## Ti₃V (Pmmn, no. 59), spin-unpolarized
r2SCAN results
atomic volume: 16.2 Å³ per atom

## CaSiAs2 (I-42d)
diffusion Monte Carlo on cohesion (with LDA's fixed nodes) results
atomisation energy per atom calculated with diffusion QMC: 3.75 eV/atom